Compound  Symmetry  Case  Method  Remark  m<sub>e</sub>* [m_e]
cubic HfSiO<sub>4</sub>  F-43m  ε<sub>biax</sub> = +2% in the (111) plane, all other strains zero  LDA  -  0.65
orthorhombic barium strontium titanium oxide (Ba<sub>2</sub>SrTi<sub>3</sub>O<sub>9</sub>)  Cmmm  -  AM05+U  -  0.60
w-BN  -  under uniaxial strain of -1.2% in the [1-100] direction  revPBE  -  0.42
rhombohedral lithium tantalum vanadium oxide (Li<sub>2</sub>TaVO<sub>6</sub>)  R3  under uniaxial strain of +2% in the [0001] direction  optB88-vdW  doubtful  2.81
trigonal W<sub>3</sub>MoS<sub>3</sub>Se<sub>5</sub>  P3m1  -3.6% (0001) biaxial strain  vdW-DF-cx  -  0.46
Cd2B2O5  P-1  -  mBJ  -  0.52
smithsonite (ZnCO<sub>3</sub>)  R-3c  ε<sub>biax</sub> = +1.5% in the (0001) plane, all other strains zero  WC  -  0.67
tetragonal La<sub>3</sub>Si<sub>2</sub>N<sub>3</sub>O<sub>4</sub>  I-4m2  keeping the La<sub>3</sub>Ti<sub>2</sub>N<sub>3</sub>O<sub>4</sub> lattice  r2SCAN+D3(BJ)  -  0.37
Y6ScInN8  P2/m  +1% biaxial strain in the (001) plane, other dimensions held  PBE+rVV10L  -  0.24
monoclinic GeSi<sub>2</sub>N<sub>4</sub>  Cc  -  PBEsol  -  0.56
hexagonal Mo<sub>2</sub>SSe<sub>3</sub>  P-6m2  -  LDA  -  0.67
orthorhombic Ga<sub>2</sub>SiO<sub>5</sub>  Pnma  -  PBE+D4  -  0.35
rock-salt RbF  Fm-3m  -  PBEsol  -  0.48
MgZnGe2O6  R3  -  PW91  -  0.29
GaAl4N5  Imm2  -  LDA  doubtful  0.37
monoclinic Ge<sub>2</sub>Si<sub>3</sub>  Cm  under 3 GPa pressure  GLLB-SC  -  0.25
1T-HfSe<sub>2</sub>  -  -  r2SCAN+rVV10  -  0.44
trigonal Al<sub>3</sub>P<sub>2</sub>As  P3m1  +0.8% (0001) biaxial strain  SCAN  -  0.33
trigonal Cd<sub>2</sub>SeTe  P3m1  +3% (0001) biaxial strain  PBEsol  doubtful: the gap is so narrow that the bands may be inverted  0.05
monoclinic InGaScAlO<sub>6</sub>  Cm  -1.2% (001) biaxial strain  r2SCAN  -  0.37
tetragonal K<sub>2</sub>SbNbO<sub>6</sub>  P4/mmm  -  PBEsol  -  0.23
tetragonal BaPbZrSnO<sub>6</sub>  P4mm  under 5 GPa pressure  PBEsol  -  0.45
tetragonal lutetium tantalum oxide (LuTaO<sub>4</sub>)  P-4m2  -  LDA  doubtful  0.64
orthorhombic cesium zinc bromide (Cs<sub>2</sub>ZnBr<sub>4</sub>)  Pnma  under uniaxial strain of +1% in the [010] direction  PBE  -  0.39
monoclinic LaHO<sub>2</sub>  P2<sub>1</sub>/m  -1.5% (001) biaxial strain  PBEsol  -  0.54
trigonal HfSeS  P-3m1  -  optB88-vdW  -  0.64
CaSrZr2O6  P4/mmm  -  PBEsol  -  0.49
LaAgO2  R-3m  -  LDA  -  0.61
monoclinic magnesium zinc oxide (MgZn<sub>6</sub>O<sub>7</sub>)  Cm  +1% (001) biaxial strain  RPBE  -  0.19
tetragonal cesium rhenium selenide (CsReSe<sub>4</sub>)  I4<sub>1</sub>/amd  -  PBEsol  -  0.73
orthorhombic Sn<sub>2</sub>SbTaO<sub>6</sub>  Amm2  -  LDA+U  -  0.42
monoclinic gallium aluminum nitride (GaAl<sub>3</sub>N<sub>4</sub>)  Pm  +1% (010) biaxial strain  PBEsol  -  0.27